First-principles data

1. α-cristobalite SiO2(101) surface with 4.9 single silanol groups per nm², C atom (in C11H24N3Zr; bonded to H, 2 C and Zr; one of 5 alike) of reacted ZrCp(NMe2)3 (turned into C11H24N3Zr (with H from the slab, on O)), coverage 0.61 × 10¹⁴ cm⁻²: r2SCAN+rVV10 (remark: other products may be lower) internuclear distance of the carbon-hydrogen bond 1.08 Å, lower end of the C–C bond-length range 1.41 Å, longest C–C bond length 1.42 Å, internuclear distance of the carbon-zirconium bond 2.53 Å, vertical distance above the highest heavy atom of the adsorbate-free surface 2.9 Å
2. adsorbate-free Ir(111), C atom (in C2H5Zn; bonded to 2 H, C and Zn) of reacted ZnEt2 (split into C2H5Zn (on Ir) and C2H5 (on Ir)), coverage 0.98 × 10¹⁴ cm⁻²: r2SCAN+rVV10 (remark: other products may be lower) internuclear distance of the carbon-hydrogen bond 1.09 Å, carbon–carbon bond length 1.53 Å, internuclear distance of the carbon-zinc bond 1.95 Å, vertical distance above the highest heavy atom of the adsorbate-free surface 3.9 Å